Simulation summary

## Ba$_2$Ru$_2$HgAs$_2$ in #11
r2SCAN+rVV10 results
volume per atom: 26.1 Å3/atom

## trirutile MgSb$_2$O$_6$
DFT-r2SCAN results
crystallographic density D$_x$: 5.99 g/cc
energy relative to competing phases: -139 meV per atom
cohesion energy: 4.60 eV atom⁻¹
measured: density = 5.99 g/cm³ (byströmite, calculated from X-ray cell)

## four-coordinate vacancy with Sn and Sc neighbors in Y$_2$O$_3$ (Δμ(O) = −2 eV)
DFT-HSE06 results
thermal ionisation energy of the first trapped electron: 3.08 eV
E$_{opt}$ of the first trapped electron: 4.63 eV

## ZnAl$_8$As$_9$ in #119
DFT-r2SCAN results
computed electronic band gap: 0.00 eV